Calculated properties

Task: estimate the HSE06 hybrid DFT result for calcium nitride (CaN6) (Fddd).
Answer: calculated widest gap near the Fermi level 4.781 eV and calculated gap between filled and empty levels 4.781 eV

Q: What does HSE06 hybrid DFT give for indium aluminum telluride (InAlTe3) (Cc)?
A: The calculated widest gap near the Fermi level is 1.613 eV and the calculated gap between filled and empty levels is 1.613 eV.

Task: estimate the HSE06 hybrid DFT result for the neutral F_i defect in mercury manganese fluoride (HgMnF6) (R-3) (supercell of 32 atoms) (remark: doubtful).
Answer: calculated widest gap near the Fermi level 3.360 eV, calculated gap between filled and empty levels 3.360 eV, net spin moment of the cell 11 μB and largest spin moment on one atom 2.886 μB

Q: What does HSE06 hybrid DFT give for the neutral Xe_i defect in MgCdSeTe (Cc) (supercell of 32 atoms)?
A: The calculated widest gap near the Fermi level is 1.820 eV and the calculated gap between filled and empty levels is 1.820 eV.

Q: What does RS-DDH give for rubidium scandium indium chloride (RbScIn2Cl6) (R3)?
A: The calculated widest gap near the Fermi level is 4.894 eV and the calculated gap between filled and empty levels is 4.894 eV.

Q: What does CAM-B3LYP give for magnesium mercury telluride (MgHg6Te7) (Cm)?
A: The calculated widest gap near the Fermi level is 2.295 eV and the calculated gap between filled and empty levels is 2.295 eV.

Task: estimate the HSE06+D3(BJ) result for the P_Sb defect (next to 3 Se and 3 Te) in Sb2Se2Te (R3m) (site fraction 1/14).
Answer: calculated widest gap near the Fermi level 0.519 eV and calculated gap between filled and empty levels 0.519 eV

Task: estimate the SCAN0 result for the neutral Vac_S defect (next to 1 Cu, 2 Sc and 1 Sn) in scandium copper tin sulfide (ScCuSnS3) (Cmc21) (supercell of 36 atoms).
Answer: calculated widest gap near the Fermi level 1.858 eV and calculated gap between filled and empty levels 1.858 eV